Simulation summary

Within r²SCAN, an O atom (bonded to 2 Ga and 1 Zn; 3.45 Å from the defect) at an O vacancy (charge +2; the missing O was bonded to 1 Ga and 2 Zn; nearest metals Zn at 2.4 Å, Zn at 2.6 Å, Ga at 2.8 Å, Ga at 3.4 Å and Ga at 3.4 Å) in amorphous In-Ga-Zn-O (In:Ga:Zn = 1:3:2) (remark: such values missed their lab check; a learned potential made the glass) is found to have a ¹⁷O quadrupolar coupling constant C_Q of 6.42 MHz and an EFG tensor asymmetry of 0.43.
A substitutional Fe impurity at the Al site in corundum (Al$_2$O$_3$) (300 K, defect conc. 1E20/cm3, q = +2, 3 unpaired e⁻, relaxation-time approx., excl. free-carrier scattering) was studied in PBEsol (partly with r2SCAN force constants) + T-matrix and Boltzmann transport (remark: the same calculation in r2SCAN missed its lab check on dopants that give free carriers; the defect's scattering is probably a little low; leaves out scattering by the defect's spin or reorientation), where its 50% accumulation frequency of the lattice thermal conductivity equals 4.3 THz and its phonon mean free path (MFP) at which cumulative κ reaches 50% of the total equals 57 nm.
The band of the symmetric Si-C stretch of CH3 bonded to Si (one mode per cell) at the reacting site after the step SiMe3(NMe2) → SiMe3* + NMe2* on adsorbate-free monoclinic HfO$_2$($\bar{1}$11) (1.3 nm² per periodic cell) was studied in PBEsol (remark: not checked against measurements; the product may have lower forms; rough, from few k-points), where its IR band intensity per simulation cell (sum over both field directions parallel to the surface) equals 0.3 km/mol.
An In atom (bonded to 6 O; 3.70 Å from the defect) at an O vacancy holding one H (charge +1; as H on metal; the missing O was bonded to 4 In; nearest metals In at 1.8 Å, In at 2.6 Å, In at 2.6 Å, In at 3.6 Å and In at 3.6 Å) in amorphous In$_2$O$_3$ (a-In$_2$O$_3$) was studied in LAK on r2SCAN geometries (remark: such values missed their lab check, which had only other elements; a learned potential made the glass; includes a lasting rearrangement of the glass), where its ¹¹⁵In C_Q equals 237 MHz.